Simulation summary

zinc monoxide | r2SCAN, harmonic | top Γ-point phonon frequency ν_max with the long-range dipole-dipole (LO-TO) correction 567 cm-1 [measured: zone-centre LO phonon = 72 meV (approximate)]
K₂CuNbS₄ in Fddd | r2SCAN+D3 | calculated bandgap 2.21 eV
α-elemental tin in Fd3̄m | revPBE+D3 | lattice constant a 6.553 Å [measured: a = 6.491 Å (diamond cubic, phase stable below 13.2 C)]
wolframite-type magnesium wolframate in P2/c | LDA | effective isotropic shear modulus μ 72.2 GPa | isotropic Young's modulus 188 GPa | orientation-averaged Poisson's ratio 0.301 | stiffness matrix element C11 233 GPa | stiffness matrix element C12 115 GPa | stiffness matrix element C13 111 GPa